Simulation summary

DFT-r2SCAN predicts that Au8Sn in Immm has a mean Bader basin volume (Au) of 18.3 Å³ and a mean Bader basin volume (Sn) of 16.6 Å³.